{"compound": "CaPd₄CuSn₂", "space_group": "R3̄m", "method": "r²SCAN", "E_f [eV per atom]": -0.54}